{"formula": "CuInCs4As2", "sg": "C2/m, no. 12", "xc": "DFT (r2SCAN)", "average distance from the In site to its 2 nearest neighbors [angstrom]": 2.700}